DFT results

r2SCAN meta-GGA gives Zr3Rh2PdIn2Al (space group Amm2) a permittivity at 633 nm (ε1) of 4.9 and a permittivity at 633 nm (ε2) of 25.

r2SCAN meta-GGA gives PdCr2S4 (space group Fd-3m) a permittivity at 633 nm (ε1) of 8.1 and a permittivity at 633 nm (ε2) of 5.7.

r2SCAN meta-GGA gives Mg2ZnGa3 (space group Cm) a permittivity at 633 nm (ε1) of -3.6 and a permittivity at 633 nm (ε2) of 53.

r2SCAN meta-GGA gives BaPd3Au2 (space group P6/mmm) a permittivity at 633 nm (ε1) of 3.1 and a permittivity at 633 nm (ε2) of 20.

r2SCAN meta-GGA gives PtAu3In2 (space group C2/m) a permittivity at 633 nm (ε1) of -18 and a permittivity at 633 nm (ε2) of 14.

r2SCAN meta-GGA gives La3ScGe2 (space group Immm) a permittivity at 633 nm (ε1) of 1.5 and a permittivity at 633 nm (ε2) of 18.

r2SCAN meta-GGA gives YV2Si2 (space group I4/mmm) a permittivity at 633 nm (ε1) of 0.88 and a permittivity at 633 nm (ε2) of 22.

r2SCAN meta-GGA gives SrYRh2In4 (space group Amm2) a permittivity at 633 nm (ε1) of -0.86 and a permittivity at 633 nm (ε2) of 15.